formula & system & functional & remark & change in the surface-normal dipole moment per cell on adsorption, positive if its positive end is on the vacuum side [e Å] & ΔZPE for adsorption [eV] & harmonic ΔS of adsorption at 250 °C and 1 bar [J/(mol K)] \\
\hline
methylated amorphous SiO2 (a model of SiOCH), with 2.8 Si-CH3 and 1.4 OH per nm² & bis(ethylcyclopentadienyl)ruthenium adsorbed, 1.45 nm² cell & r2SCAN+rVV10 & one patch of a glass that a learned potential made; the slab may have a lower form & 0.06 & 0.01 & -179 \\